Formula  System  Theory  Remark  Shortest bond from adsorbate C to surface Mo [angstrom]
dicobalt hexacarbonyl tert-butylacetylene adsorbed on Mo(110), with half a layer of O in threefold hollows (2×1)  coverage 0.55 per nm², intact  rev-vdW-DF2  at best metastable, as a reacted form is lower in r2SCAN+rVV10  2.09